First-principles data

* monoclinic AgPbCl3 in Pm: PET-MAD-S 1.6 (machine-learned potential) volume 32.9 Å³/atom
* Hf3ZrV4Ge4 in I4mm: DFT (PBEsol) volume 16.2 Å³/atom